PBEsol run on orthorhombic Sc2GaN3 [Immm, No. 71], +2.4% equibiaxial strain in (001) finished: elastic strain energy = 16.82 meV atom⁻¹, average of the two in-plane principal stresses (tension taken as positive) = 10.54 GPa